Calculated properties

Task: estimate the r2SCAN+rVV10 result for a free-standing (011) film of 8 cation layers cut from polar orthorhombic (Pca21) HfO2 (polar axis c, with 3 HCl taken up on each face per 37 Å² cell) (remark: not checked against measurements; it may have no barrier to the lower form; sensitive to the arrangement of H; only metastable; the k-mesh can miss a band edge).
Answer: depth of the bulk conduction band minimum below the vacuum level of the positive polar face 2.89 eV and E_vac − E_CBM(bulk) at the negative polar face 3.48 eV

Q: What does r2SCAN+rVV10 give for a free-standing (001) slab of monoclinic (P21/c) Hf0.5Zr0.5O2 with 8 cation layers (Hf/Zr/Hf/Zr plane sequence, bare faces) (remark: not checked against measurements; the k-mesh can miss a band edge)?
A: The E_vac − E_CBM(bulk) at the surface with the higher vacuum level is 3.43 eV and the depth of the bulk conduction band minimum below vacuum on the lower-vacuum-level side is 3.26 eV.

Task: estimate the one-shot HSE06 on r2SCAN+rVV10 orbitals and geometries result for an unsupported 5-cation-layer ZrO2 (101) slab cleaved from the tetragonal P42/nmc phase (4 adsorbed HF per face per 45 Å² surface unit cell, indices based on a 3.6 × 3.6 × 5.2 Å unit cell) (remark: not checked against measurements; sensitive to the arrangement of H; the k-mesh can miss a band edge).
Answer: average bulk-based EA of the two surfaces 2.33 eV

Q: What does one-shot HSE06 on r2SCAN+rVV10 orbitals and geometries give for a free-standing brookite TiO2(100) slab with 8 cation layers (Miller indices referred to a 9.2 × 5.4 × 5.1 Å cell, clean surface) (remark: not checked against measurements; one-shot gaps come out too wide in this compound; the k-mesh can miss a band edge)?
A: The EA (average of both surfaces) is 4.51 eV and the calculated band gap (counting any surface states) is 4.23 eV.